Computed values

compound	symmetry	theory	valence-band separation Ev1 − Ev2 [eV]
delafossite AgRhO2	R-3m	DFT (r2SCAN)	0.22
CsRbCdCl4	I4mm	r²SCAN+rVV10	0.00
Lu3BiSn4O14	R-3m	DFT (r2SCAN)	0.23
Ba2SnBi2	Cmc21	r²SCAN+rVV10	0.43